DFT results

Task: estimate the r²SCAN result for Sc6Nb3C8 in P1.
Answer: magnetic moment 0.1 μB/atom